DFT results

Compound; Symmetry; System; Method; Remark; Result
Ga3Re(NO2)4(NO3)16; P1; -; r2SCAN+rVV10; the magnetic order is undecided; magnetic moment 0.02 μB per atom
Bi15ScO24; Pm; -; r2SCAN; -; magnetic moment 0.00 μB per atom
Sc2V2C3(2 0 -1) surface; C2/m; -; r2SCAN+rVV10; -; work function 3.10 eV
LaAlH6; R-3m; (11-20) surface; r2SCAN; -; surface energy γ 0.52 J/m2
RaV2O6; Pnma; -; r2SCAN; -; "shear modulus 30 GPa; Young's modulus E 75 GPa"
Zr6CoAs2; P-62m; -; r2SCAN; -; "elongation of the Wulff shape 1.11; flatness of the equilibrium crystal shape 1; fractional area of the dominant set of symmetry-equivalent faces on the Wulff polyhedron 43 %; average surface energy of the equilibrium crystal shape 1.71 J/m2; formation energy of a 5 nm nanoparticle -0.522 eV per atom; Wadell sphericity of the Wulff polyhedron 0.96"
TbCoGe; Pnma; -; r2SCAN; -; K0 75 GPa
W18Se35S; P3m1; -; r2SCAN+rVV10; -; magnetic moment 0.00 μB per atom